{"compound": "CrFeB4", "space_group": "P-6m2", "method": "RPBE", "density of states within about 0.4 eV of the Fermi level [states/eV per atom]": 0.465}
{"compound": "Ge2 Si2 Ti1 Zr1", "space_group": "C2", "method": "r2SCAN", "density of states within about 0.4 eV of the Fermi level [states/eV per atom]": 0.336}
{"compound": "Pd1 Zn3", "space_group": "P-6m2", "system": "v_{Zn}^{×} defect (next to 12 Zn), supercell of 36 atoms", "method": "r2SCAN", "density of states within about 0.4 eV of the Fermi level [states/eV per atom]": 0.323}
{"compound": "Ag3Bi", "space_group": "Pm-3m", "system": "Pb substituting for Bi, 1 in 8", "method": "PBEsol", "density of states within about 0.4 eV of the Fermi level [states/eV per atom]": 0.284}
{"compound": "Fe1 N1", "space_group": "I-4m2", "system": "v_{Fe}^{×} defect, biaxially strained by +2.4% in the (001) plane, cell of 32 atoms", "method": "PBEsol", "density of states within about 0.4 eV of the Fermi level [states/eV per atom]": 0.529}
{"compound": "RuRh", "space_group": "P4/mmm", "method": "PBE", "density of states within about 0.4 eV of the Fermi level [states/eV per atom]": 1.152, "shear modulus (Hill average) [GPa]": 180.4, "Young's modulus (Hill average) [GPa]": 447.5, "Poisson's ratio (Hill average)": 0.240, "longitudinal speed of sound in a polycrystal [km/s]": 6.617, "transverse speed of sound in a polycrystal [km/s]": 3.869}
{"compound": "Au1 Ga2 In1 Sb4", "space_group": "Pm", "method": "PBEsol", "density of states within about 0.4 eV of the Fermi level [states/eV per atom]": 0.369}
{"compound": "Mo1 N2 W1", "space_group": "P6_3/mmc", "method": "r2SCAN", "density of states within about 0.4 eV of the Fermi level [states/eV per atom]": 0.353}
{"compound": "HfPtSe2Te2", "space_group": "P3m1", "system": "neutral Hf vacancy, 24-atom cell", "method": "rVV10", "density of states within about 0.4 eV of the Fermi level [states/eV per atom]": 0.416}
{"compound": "Ge3 Ni1 Pt3 Si1", "space_group": "Pm", "system": "Pd_{Pt} defect (next to 4 Ge, 4 Pt and 2 Si), Pd doping level: 16.7%", "method": "PBEsol", "density of states within about 0.4 eV of the Fermi level [states/eV per atom]": 0.293}
{"compound": "C3 Ge1 Si3 Sn1", "space_group": "P3m1", "system": "Sb_{Ge} defect, substitution level 1/4", "method": "SCAN", "density of states within about 0.4 eV of the Fermi level [states/eV per atom]": 0.167}
{"compound": "C3 Hf1 Ta2", "space_group": "P-3m1", "system": "N_{C} defect (next to 3 Hf and 3 Ta), substitution level 1/12", "method": "PBEsol", "density of states within about 0.4 eV of the Fermi level [states/eV per atom]": 0.285}
{"compound": "In4PAsSb2", "space_group": "R3m", "system": "neutral P-on-As antisite, 32-atom cell", "method": "LDA", "remark": "doubtful", "density of states within about 0.4 eV of the Fermi level [states/eV per atom]": 0.071}
{"compound": "Cu2 O3 Sr1", "space_group": "Pmmn", "system": "N_{O} defect (6-fold site), N doping level: 8.33%", "method": "PBEsol", "density of states within about 0.4 eV of the Fermi level [states/eV per atom]": 0.353}
{"compound": "Ta2Si", "space_group": "I4/mcm", "system": "neutral Ta vacancy, 24-atom cell", "method": "WC", "density of states within about 0.4 eV of the Fermi level [states/eV per atom]": 0.580}
{"compound": "fluorite-type CoSi2", "space_group": "Fm-3m", "system": "Ni substituting for Co, 1 in 8", "method": "PBE", "density of states within about 0.4 eV of the Fermi level [states/eV per atom]": 0.297}